Simulation summary

## Bi2Ba3S7 [#139]
MACE-MPA-0 (machine-learned potential) results
lowest optical phonon at the zone centre (negative if imaginary): -62.85 cm⁻¹